1. Si2N2O in Cmc21, Mn migration by the interstitial mechanism, path: the lowest for long-range travel along one line, charge +2: HSE06 (remark: not checked against measurements) migration barrier Em 0.67 eV, migration volume (positive if pressure raises the barrier) 8.4 Å³
2. bixbyite indium sesquioxide in Ia3̄, cubic, migration of the Mg_In–V_In pair, path: the lowest for long-range travel, charge -4: r2SCAN (remark: the pair may not be bound; not checked against measurements) migration barrier Em 2.01 eV
3. Ru adatom on the Si-terminated (111) surface of CsCl-type RuSi, ideal cut, lowest-energy termination: PBEsol (remark: the same calculation in r2SCAN missed its lab check on pure metals' adatoms; this ideal face wouldn't be stable in equilibrium) diffusion barrier Em 2.30 eV, diffusion activation energy Q = E_f + Em, stoichiometric crystal at 300 °C 3.48 eV
4. adsorbed Cu atom on fcc-Cu(110), ideal cut: RPBE (remark: the same calculation in r2SCAN missed its lab check) Em (∥ [1̄10]) 0.27 eV, activation energy Q for diffusion in the [1̄10] direction, including formation and migration 0.57 eV, migration energy perpendicular to [1̄10] 0.31 eV, overall activation energy of diffusion transverse to [1̄10] (formation and migration combined) 0.61 eV
5. Al atom adsorbed on Al–Lu-terminated L12-Al₃Lu(111), ideal cut: PBEsol (remark: the same calculation in r2SCAN missed its lab check on pure metals' adatoms; this ideal face wouldn't be stable in equilibrium) diffusion barrier Em 0.71 eV
6. Re (rhenium) in P6₃/mmc, hexagonal, Co diffusion via vacancies, on Re's site, paired with a vacancy of Re: optB86b-vdW on r²SCAN geometries (remark: not checked against measurements) Em along [001] 1.96 eV, upper bound on the barrier to 3D long-range migration, Em 2.03 eV, E_saddle,max (solute hops) − E_min (solute–vacancy pair) 2.03 eV, vacancy–solute binding energy, positive for attraction 0.08 eV
7. beta-trisilicon tetranitride, interstitial Pd (Pdᵢ) diffusion, path: the lowest for long-range travel along one line, charge 0: HSE06 (remark: not checked against measurements) migration barrier Em 0.24 eV, migration volume (positive if pressure raises the barrier) 0.1 Å³, dE_m/dε for in-plane biaxial strain, (001) plane (ε > 0 in tension) -21 meV/%, strain coefficient of the migration energy under uniaxial tension along [100] -6 meV/%
8. diamond-cubic Ge in Fd-3m, Ag migration by the interstitial mechanism, path: the lowest for long-range travel, charge +1: r2SCAN migration barrier Em 0.24 eV
9. Zr adatom on the Si/Zr-terminated (111) surface of CrB-type ZrSi, ideal cut, lowest-energy termination: PBEsol (remark: the same calculation in r2SCAN missed its lab check on pure metals' adatoms; uses lower magnetic states in which it wasn't relaxed; the path runs obliquely to this direction) Em (∥ [11̄0]) 0.93 eV, Q∥ (E_f + Em) for diffusion parallel to [11̄0], stoichiometric crystal at 300 °C 3.59 eV, migration energy perpendicular to [11̄0] 0.93 eV, diffusion activation energy Q = E_f + Em across [11̄0], stoichiometric crystal at 300 °C 3.59 eV
10. Ta2N in P-31m, Mn migration by the interstitial mechanism: r2SCAN (remark: not checked against measurements) migration barrier within the (001) plane 1.04 eV, migration energy for three-dimensional diffusion 1.31 eV, E_sol of Mn at the highest saddle point (μ_Mn = E_bulk) 6.70 eV, ΔE (true interstitial − most stable form, on a host atom's site) 0.03 eV, Em for the direct interstitial mechanism, solute never residing on a host site 1.01 eV
11. wurtzite ZnO in P63mc, Ni migration by the vacancy mechanism, path: the lowest for long-range travel within one plane, on Zn's site, paired with a vacancy of Zn, charge -2: PBEsol (remark: not checked against measurements) migration barrier Em 0.86 eV
12. MoSi₂ (moly disilicide) in I4/mmm, tetragonal, interstitial Ge (Geᵢ) diffusion: r2SCAN (remark: not checked against measurements; a lower, disordered structure isn't counted) migration barrier within the (001) plane 0.79 eV, migration energy for three-dimensional diffusion 2.74 eV
13. body-centered cubic molybdenum, migration of the Ru_Mo–V_Mo pair, path: the lowest for long-range travel: PBEsol migration barrier Em 1.19 eV
14. diffusion of the Si vacancy along the coincidence interface of Si-terminated NiSi2(111) with Si-terminated 3C-SiC(111), matched at 9:13 surface cells, rotated by 13.9°, SiC strained by 2.9% and 2.9%: PBEsol (remark: the same calculation in r2SCAN missed its lab check; an idealized interface) activation energy for migration along [1̄01] 1.20 eV, activation energy for migration along [12̄1] 1.20 eV, excess migration barrier over bulk for the easiest direction -0.04 eV, migration barrier in the easiest direction minus the bulk's, plus the segregation energy 0.11 eV
15. Ta₂Si (ditantalum silicide) in I4/mcm, tetragonal, Ta-site vacancy: RPBE (remark: the same calculation in r2SCAN missed its lab check on diffusion in compounds) activation energy for migration within the ab plane 2.83 eV, activation enthalpy of diffusion perpendicular to c, ΔHf + ΔHm, at stoichiometry and 300 °C 5.31 eV, activation energy for migration along [001] 2.83 eV, c-axis diffusion activation energy Q, E_f + Em, stoichiometric composition at 300 °C 5.31 eV
16. TaSi₂ (tantalum disilicide) in P6₂22, hexagonal, interstitial Ag (Agᵢ) diffusion: r2SCAN (remark: not checked against measurements) migration energy for three-dimensional diffusion 0.83 eV, E_sol of Ag at the highest saddle point (μ_Ag = E_bulk) 6.47 eV